Computed values

Compound  Symmetry  System  Theory  Remark  CBM effective mass [m_e]
InLiAg6S4  I222  -  GGA-PBEsol  -  1.19
Al4ScYN6  Pm  -  GGA-PBE  -  0.53
ZnCa3O4  P-43m  -  GGA-PBE  -  0.38
BiSb5Te9  Cm  2D sheet, 2 monolayers  r²SCAN+D3(BJ)  -  0.10
Sb2Se3  Pnma  2D sheet, 2 monolayers  PBE+D3(BJ)  -  0.19
MgLi2C2O6  P-1  -  GGA-PBE  doubtful  1.82
Al5InGa2Te3Se5  Pm  -  r²SCAN+D3(BJ)  doubtful  0.45
NbBiO4  Pmn2_1  -  GGA-PBEsol  -  1.04
InAlO3  R32  -  LDA  -  0.27
Sb2Te3  Pnma  -  PBE+D3(BJ)  -  0.09
GaInSSe  P3m1  2D sheet, 2 monolayers  PBE+D3(BJ)  -  0.17
Zn3CdS2Se2  P3m1  -  r²SCAN  -  0.14